Simulation summary

a vacuum-separated ZrO2 (111) slab containing 6 cation planes and constructed from the non-centrosymmetric orthorhombic structure (space group Pca2_1) (polarization along c, 1×2 surface cell, positive and negative polar surfaces bearing 2 OH⁻ and 2 H⁺ respectively, La-doped (2 on Zr sites, with 1 O vacancy, per 92 Å² cell), dopants in the surface cation layer on the negative side) was studied in r2SCAN+rVV10 (remark: this method missed its lab check; includes a lasting rearrangement of the host), where its segregation energy relative to the film center (negative if favorable) equals -1.593 eV per La.
HCHO on PF3-precovered Rh(111) (3.0 PF3/nm²) (1.01 nm² surface supercell) was studied in rev-vdW-DF2 (remark: this method missed its lab check on clean surfaces), where its adsorption energy, with more negative values meaning stronger binding equals -1.15 eV and its ΔΔE_ads vs. clean surface (positive = weaker binding) equals -0.02 eV.
Within RPBE on r2SCAN geometries, vacancy-mediated Mo diffusion in Ti3SiC2 [P63/mmc] (substitutional on the Si site, paired with V_Si) (remark: not checked against measurements; activation energies built on it missed their lab check) is found to have a migration energy in the (001) plane of 0.93 eV and an E_saddle,max (solute hops) − E_min (solute–vacancy pair) of 0.93 eV.
Within PBEsol ΔSCF on r2SCAN+rVV10 geometries, an O atom (bonded to H and C, and to Hf of the surface; donating an H bond to O) of intact adsorbed iPrOH on pristine monoclinic HfO2(001) (0.95 nm⁻² coverage) (remark: its lab check passed, but had no case like this; the surface is metastable, as it has a lower form; at best metastable, as a reacted form is lower; a bond of the surface opens) is found to have an O 1s core ionization energy (relative to the vacuum level of the surface with no adsorbate, calibrated using one experimental peak) of 538.86 eV and a binding energy offset of the oxygen 1s photoemission peak from the substrate's own peak of 2.68 eV.
An O atom (bonded to 3 In and 1 Zn at 2.00 to 2.33 Å) in amorphous In-Ga-Zn oxide (In:Ga:Zn = 3:1:1) (defect-free, quenched sample 7) was studied in DFT-r2SCAN (remark: such values missed their lab check; a learned potential made the glass), where its ¹⁷O quadrupole coupling constant (C_Q) equals 1.15 MHz and its quadrupolar asymmetry equals 0.86.
Within r2SCAN + T-matrix and Boltzmann transport, a Cl atom occupying a C lattice site (Cl_C) in 4H-SiC (4H phase, C h-site, charge state 0, spin moment 1 μB per defect, defect density 1e20 cm^-3) (remark: this method missed its lab check; leaves out scattering by the defect's spin or reorientation) is found to have a 300 K lattice thermal conductivity k⊥c of 228 W/m·K and a lattice thermal conductivity along the c axis at room temperature of 198 W/m·K.
An O vacancy (charge 0; 0.4 Å into the amorphous Al2O3 from the interface; nearest its centre are Zn at 1.7 Å, Al at 1.8 Å and Zn at 1.8 Å) in a stack of amorphous Al2O3 on an amorphous In3GaZn2O8 substrate was studied in PBEsol on HSE06 geometries (remark: atoms' shifts narrowly missed their lab check; one small model of the interface), where its initial-state O 1s BE with the defect minus that without it, for one atom 2.8 Å from the defect center equals 0.15 eV, its initial-state ΔBE(O 1s) due to the defect (single atom, lower ΔBE of 2 site types 2.9 Å from defect center) equals 0.23 eV, its defect-induced O 1s core-level binding energy shift (initial-state approximation, single atom at 2.9 Å from the defect centre, higher-valued of 2 groups there) equals 0.44 eV, its defect-induced initial-state O 1s binding-energy shift for one atom 3.0 Å from the defect center (3rd highest value among 3 site types at that distance) equals 0.02 eV, its initial-state contribution to the defect-induced O 1s binding-energy shift ΔEB of an individual atom 3.0 Å from the defect center (algebraically 2nd highest of 3 distinct shifts at that distance) equals 0.12 eV and its initial-state O 1s BE shift due to the defect for the atom with the highest of 3 distinct values 3.0 Å from its center equals 0.18 eV.
The N-W pair (N_O–W_Hf) in HfZrO4 [Pc] (polar orthorhombic phase, Hf and Zr in alternate (001) planes, charge -1, spin 1, on the O site with 2 Hf and 2 Zr at a mean 2.19 Å, about C1 symmetry, nucleus: Zr with 6 O at 2.07 to 2.27 Å and 1 N at 2.09 Å, 3.4 Å from the atom with the most spin) was studied in DD-PBE0 on HSE06 geometries (remark: not checked against measurements), where its quadrupole interaction constant eQV_zz/h for zirconium-91 equals 29.1 MHz.
Within r2SCAN-D4/SMD//B3LYP-D4, the Ge-Ge bond oxidation of Ge(GeH3)3-GeH3 (germanium cluster model) by H2O2 with HCl in aqueous solution (3 additional explicit water molecules, 1 M preassociated etchant, single-step oxidation) (remark: this method missed its lab check; the change with temperature is unreliable; ωB97M-V's barriers for Ge and SiGe are far above those from measured etch rates) is found to have a log10 of the Eyring rate constant per bond (s⁻¹) at 80 °C and 1 M preassociated etchant of -2.4.
the product complex of the gas-phase ligand exchange Ir(hfac)(CO)2 + SiH3N(CH3)2 → Ir(N(CH3)2)(CO)2 + SiH3OC(CF3)(CHC(CF3)(O)) (singlet; hfac: hexafluoroacetylacetonate) was studied in ωB97M-V//ωB97X-D3(BJ) (remark: not checked against measurements), where its ΔH(298 K) relative to separated reactants equals -32.0 kJ/mol.
Co_i in amorphous Sc2O3 (defect charge 0, ensemble average over cells) was studied in PBEsol on r2SCAN geometries (remark: not checked against measurements; a learned potential made the glass; a lower path may be missing; an electronic state is unsure), where its barrier to diffuse 10 Å from its lowest-energy site equals 1.56 eV.
Within PBE0-D3(BJ) on r2SCAN+rVV10 geometries, the reaction Si-O + H2 → Si-H + H-O of one molecule with one Si-O bond in Si40O70 model of amorphous SiOₓ with x = 1.75 (lowest among the bonds of this kind examined) (remark: barely checked against measurements; the glass is a bond-switching model; probably about 0.2 eV too low, to judge by coupled cluster on molecules) is found to have an E(TS) − E(free molecule) − E(empty glass) of 1.75 eV.
Within harmonic transition-state theory on optB88-vdW//rev-vdW-DF2, the reaction CH3CH2OH* → CH3CH2O* + H* on Mo(110) precovered with 2.7 CH2CHCH2 per nm² (1.12 nm² cell) (remark: the same calculation in rev-vdW-DF2 missed its lab check on clean surfaces' barriers) is found to have a base-10 logarithm of the forward reaction rate constant in s⁻¹ at 200 °C of 11.9, a base-10 logarithm of the forward reaction rate constant in s⁻¹ at 300 °C of 12.1, a base-10 logarithm of the forward reaction rate constant in s⁻¹ at 400 °C of 12.2 and a log10 of the reverse rate coefficient in s⁻¹ per surface site at 300 °C, for unit coverages of the reacting species of -2.1.
Within r2SCAN+rVV10 on r2SCAN geometries, decohesion between adjacent (101) planes in PdSi [Pnma] (isostructural with MnP, b axis shortest and c longest, split between layers 0.85 Å apart to give two silicon-terminated surfaces) (remark: not checked against measurements) is found to have a relaxed W_sep (1×1 cell, total for the two surfaces) of 3.20 J m-2, a sum of the unrelaxed surface energies of the two cleavage faces (γ1 + γ2) of 3.78 J m-2 and an ideal cleavage strength (rigid separation, estimated at the opening where the r2SCAN stress peaks) of 26.0 GPa.
A C atom (bonded to 3 H and C; one of 4 alike) of intact adsorbed Zr(NEtMe)4 on bare, distorted (100) surface of cubic TaN (0.65 nm⁻² coverage) was studied in r2SCAN+rVV10 (remark: the thin slab distorts; the surface is metastable, as it has a lower form), where its r(C-H) equals 1.09 Å, its C-C bond distance equals 1.53 Å and its height h above the top non-H atom of the adsorbate-free slab equals 5.9 Å.
The band of the O-H stretch of OH bonded to Si (the lower in wavenumber of 2 such; one mode per cell) at the reacting site after the step O-SiMe3* + Al2Me6 → O-Al2Me5* + SiMe4 (earlier: SiMe3(NMe2) binds at O-H and loses NMe2 as HNMe2) on α-cristobalite SiO2(101) with 4.9 single silanols per nm² (1.6 nm² cell) was studied in DFT-PBEsol (remark: such values missed their lab check in r2SCAN+rVV10; the product may have lower forms), where its ν̃_harm equals 3676 cm^-1.
HCOO adsorbed on Ir(111) precovered with 1.9 acac per nm² (1.61 nm² cell, acac: acetylacetonate) was studied in rev-vdW-DF2 (remark: this method missed its lab check on clean surfaces; the clean surface's cell may differ in width), where its ΔΔE_ads vs. clean surface (positive = weaker binding) equals -0.08 eV.
Within r2SCAN-D4/SMD//B3LYP-D4, H3O⁺-assisted hydrolysis of Si(OH)3–CH3 (a cluster mimicking low-k organosilica) at the Si–C bond in water (2 additional explicit water molecules, 1 M etchant, dissociative pathway) (remark: this method missed its lab check; probably too high, as the hydronium must stay beside the bond) is found to have a largest free energy barrier at 25 °C measured from the reactants or any preceding minimum of 149.5 kJ/mol and a log10(k_Eyring/s⁻¹) per bond at 25 °C with 1 mol/L etchant of -13.4.
Within DFT-HSE06, Ca-doped m-Hf0.75Zr0.25O2 (P21/c), 3.12 cat% Ca, with 1.56% compensating O vacancies (fully relaxed, single Hf23Zr8CaO63 SQS) (remark: not checked against measurements) is found to have a calculated band gap Eg (counting any defect levels) of 5.38 eV.
Within r2SCAN+rVV10, Me3SiNMe2 on the clean TiC(100) surface (molecular adsorption, coverage 0.82 nm⁻²) (remark: this method missed its lab check) is found to have an Ead (negative values indicate attraction to the surface) of -1.09 eV.
The B-Cr pair (B_Si–Cr_i) in Si (N↑ − N↓ equivalent to 4 μB at q = +1 and 5 μB at q = 0) was studied in DFT-r2SCAN (remark: one charge would lose its carrier to a band), where its generalized coordinate change ΔQ, charge states +1/0 equals 0.58 amu^½ Å and its maximum atomic displacement between charge states +1 and 0 equals 0.03 Å.
Within harmonic transition-state theory on r2SCAN+rVV10//rev-vdW-DF2, Ni(CH2CHCH2)2* → Ni(CH2CHCH2)* + CH2CHCH2* on the (111) face of NiSi, Ni/Si-terminated, with 2.6 H nm⁻² preadsorbed (1.16 nm² surface supercell) (remark: the same calculation in rev-vdW-DF2 missed its lab check on clean surfaces' barriers; the layer rearranges into a higher form than its reference, and a lower one may exist; may be too fast, as any rise to the separated fragments isn't counted) is found to have a base-10 logarithm of the forward reaction rate constant in s⁻¹ at 200 °C of 8.0, a base-10 logarithm of the forward reaction rate constant in s⁻¹ at 300 °C of 8.8, a base-10 logarithm of the forward reaction rate constant in s⁻¹ at 400 °C of 9.3 and a base-10 logarithm of the reaction probability per incident gas molecule at 300 °C, if not blocked by the layer of 0.0.
The reaction P-O + CH3OH → P-OCH3 + H-O of one molecule with one P-O bond in borophosphosilicate glass with three B and two P to 14 Si (modelled as Si28B6P4O75) (at one 1.56 Å bond picked for a low transition state, with the attacked P bonded to 4 O, and the leaving O to 1 P and 1 Si at an angle of 147° to the bond, with the molecule beside it, before it reacts) was studied in r2SCAN+rVV10 (remark: the glass is a bond-switching model), where its separation between the P under attack and the departing O equals 1.56 Å, its P(attacked)–O(molecule) distance equals 4.03 Å, its distance between the O of the molecule and the transferred H equals 0.97 Å and its distance between the leaving O and the transferred H equals 5.63 Å.
An O atom (neighbours Ga at 1.86 Å (which has 5 O), Ga at 1.86 Å (3 O); 3.15 Å from the defect) at an O vacancy (charge 0; the missing O was bonded to 3 Ga; nearest metals Ga at 1.5 Å, Ga at 1.7 Å, Ga at 2.5 Å, Ga at 3.3 Å and Ga at 3.5 Å) in a-InGaZnO (In:Ga:Zn = 1:4:1) (1 eV broadening, energies calibrated against the measured ZnO peak) was studied in r2SCAN with a full core hole (remark: such values missed their lab check; a learned potential made the glass), where its onset energy of the oxygen K-edge NEXAFS spectrum at the 0.25 Mb level equals 531.65 eV, its O K-edge absorption centroid position in the 528–548 eV window equals 538.45 eV, its location of the 1st of 5 maxima in the O K-edge absorption cross-section equals 534.4 eV, its photon energy of O K-edge absorption peak 2 of 5 equals 536.7 eV, its O K-edge XANES peak position (peak 3 of 5) equals 539.5 eV and its energy of the 4th of 5 peaks in the oxygen K-edge X-ray absorption spectrum equals 542.7 eV.